Simulation summary

compound & system & functional & remark & segregation energy from its most stable site in bulk Rh (negative if bound) (most stable site) [eV] \\
\hline
Ta at the Σ9 (114)[1$\bar{1}$0] symmetric tilt boundary in face-centred cubic Rh & solute coverage 0.82 atoms/nm² & GGA-PBEsol & the same calculation in r2SCAN missed its lab check & -0.48 \\